DFT results

Crystal, Space group, System, Method, Volume [Å³/atom]
zinc-blende SiGe, F-43m, ε_biax = +1% in the (001) plane, GGA-PBE, 22.3
Nb1 Se4 W1, P-3m1, -, GFN1-xTB (tight binding), 18.3
C5 Pb9 Si2, Pm, -, GGA-PBEsol, 21.9
Al2 As1 P1, P-4m2, -, r²SCAN+D3(BJ), 21.4